DFT results

crystal  space group  functional  result
HfSe₃  P2₁/m  r2SCAN+rVV10  formation energy -1.2 eV/atom
perovskite CaCrO₃  -  r²SCAN  magnetisation 0.00 T; lead of parallel spins over the best other order -25 meV per magnetic atom